DFT results

Sn2As2Te5 [Cm]
functional: HSE06
remark: doubtful
DOS within ~0.2 eV of E_F: 0.141 states/eV per atom

Al2CoMn2Fe [#139]
functional: PBEsol
formation energy per atom: -0.2 eV/atom

spinel Ga2CuO4
functional: SOGGA
volume: 10 A^3/atom

Li2ThSr2Se5 [#12], in the unit cell of Sr2ThLi2S5
functional: r²SCAN
lowest ω_opt(Γ) (< 0 if imaginary): 66.14 cm-1
average high-frequency dielectric constant: 5.916
direction-averaged n(0): 2.432

ZnTi2Ge3 [#38], -2% (100) biaxial strain
functional: r²SCAN
remark: without LO-TO splitting
top zone-centre optical mode: 318 cm-1

SrLi4As2 [#166]
functional: PBEsol
θ_D from elastic constants: 391.8 K

Zn3SSe2 [P3m1]
functional: LAK
computed smallest direct gap: 2.429 eV

ZnNbTa [#129]
functional: r²SCAN
volume: 17 A^3/atom

Al3CuBa [#107]
functional: LDA
remark: doubtful: it includes the strain energy of another functional's geometry
formation energy per atom: -0.2 eV/atom

Zr3Hf3C [#1]
functional: AM05
remark: doubtful: it includes the strain energy of another functional's geometry
enthalpy of mixing ΔH_mix from the P-31m end members Hf6C and Zr6C: 1.409 meV/atom

CdSnGeZnS4 [Pm]
functional: r²SCAN
lowest ω_opt(Γ) (< 0 if imaginary): 51.14 cm-1

LiGaSe2 [I-42d]
functional: HSE06
formation energy per atom: -1.0 eV/atom